First-principles data

Cd6 Cs6 Te11 (space group P1), nonmagnetic calculation / r2SCAN+rVV10 / density 5.13 g/cm3 / cohesive energy Ec 2.61 eV/atom
Ti3NiPd2O (space group Fd-3m) / DFT (r2SCAN) / bulk elastic modulus 200 GPa
LiCu2Bi7Sb2 (space group P3m1) / r2SCAN+rVV10 / calculated band-gap energy 0.00 eV
Hf1 N4 O8 Ta4 Ti1 (space group P21) / r2SCAN with the gap of HSE06, with independent particles / film k at 532 nm 0.00 / refractive index n of the film at 532 nm 2.68